Calculations on FeNi6(10-11) surface in R-3 (4.1 Å slab) with r2SCAN yield a work function of 4.16 eV.

Calculations on Pd3In(0001) surface in P6_3/mmc (9.1 Å slab) with rVV10 yield a work function of 5.08 eV.

With PBEsol, we obtain for ordered Zr0.8Ti0.2Zn(110) surface in P4/mmm (4.6 Å slab) a work function of 4.16 eV.

Calculations on the (100) surface of Zr2Sb in I4/mmm (10.2 Å film) with optB86b-vdW yield a work function of 3.77 eV.

Calculations on IrRhNi2Al4(110) surface in P4/mmm (8.3 Å slab) with r2SCAN yield a work function of 4.88 eV.

Calculations on La2YSb2(101) surface in P4/mbm (7.7 Å slab) with PBEsol yield a work function of 3.26 eV.

Calculations on Mg2IrAl3(10-10) surface in P6_3/mmc (4.5 Å slab) with HSE06 yield a work function of 3.84 eV.

With HSE06, we obtain for ScPtIn2(100) surface in I4/mmm (11.2 Å slab) a work function of 3.99 eV.

With r2SCAN, we obtain for the (101) surface of ScMo2Al4 in I4/mmm (4.1 Å film) a work function of 4.57 eV.

With r2SCAN, we obtain for CoPdSb2(10-10) surface in P-3m1 (6.8 Å slab) a work function of 4.65 eV.

With MS-B86bl, we obtain for NbAuAl(11-20) surface in P-6m2 (10.9 Å slab) (remark: doubtful: the smearing may have much effect on the result) a work function of 4.47 eV.

With rev-vdW-DF2, we obtain for ZrRuRhGa(110) surface in F-43m (8.8 Å slab) a work function of 4.43 eV.

Calculations on a (010) thin film of NbW2Mo (film thickness ~9 Å, plane indexed on the ordered lattice, Ta replacing the outermost Mo atoms) with rev-vdW-DF2 yield a work function of 5.04 eV.

With rVV10, we obtain for a sheet of ScGeSe3 in Cmc21 (1 layer) a work function of 5.82 eV.

Calculations on the (001) surface of PtSeTe in P21/m (13.6 Å film) with HSE06 yield a work function of 5.03 eV.

Calculations on TiVC(110) surface in I-42d (7.3 Å slab) with WC (remark: doubtful: the cells may be in different spin or electronic states, so their differences needn't come from the stated change) yield a work function of 2.50 eV.

Calculations on TiTa6Nb2(11-20) surface in P-3m1 (9.2 Å slab) with r2SCAN+D3(BJ) yield a work function of 4.82 eV.

Calculations on Hf2Zr2C3(001) surface in P-1 (5.6 Å slab) with PBEsol yield a work function of 3.05 eV.

Calculations on the (11-20) surface of VS in P-6m2 (10.9 Å film) with r2SCAN (remark: doubtful) yield a work function of 3.92 eV.

With HSE06, we obtain for a neutral vacancy on the Cr sublattice in a sheet of Cr2PdTe6 (36-atom host supercell) a work function of 5.32 eV.

With SCAN+rVV10, we obtain for NbCoCuIn(110) surface in F-43m (4.3 Å slab) a work function of 4.57 eV.

Calculations on the (001) surface of Sc5S2 in C2/c (6.2 Å film) with PBEsol yield a work function of 3.31 eV.

With LDA, we obtain for a 2D form of ZrTaSn2Se8 in P2/m (number of layers: 2) (remark: doubtful: the cells may differ in a second way, such as a distortion that only some of them made, so their differences needn't come from the stated change) a work function of 5.77 eV.

With r2SCAN, we obtain for TiMnCoGe(110) surface in F-43m (8.1 Å slab) (remark: doubtful) a work function of 4.47 eV.